[hybrid DFT (HSE06)] K2AgAuSe2 in Amm2: calculated energy gap = 0.6 eV